DFT results

In3 Na3 O8 Rh1 (R-3m) was studied in r²SCAN, where its ΔE_f equals -1.7 eV atom⁻¹.
Within r²SCAN, Co3 Ni2 Pt2 (C2/m) is found to have an intraband plasma frequency of 5.15 eV, a Fermi-surface rms average of v_F of 3.81 ×10⁵ m/s, a product of electrical resistivity ρ and carrier mean free path λ of 9.47 ×10⁻¹⁶ Ω m², a lowest plasma frequency ω_p of 4.93 eV, a maximum plasma frequency of 5.51 eV and a ρλ along the most favorable axis of 8.47 ×10⁻¹⁶ Ω m².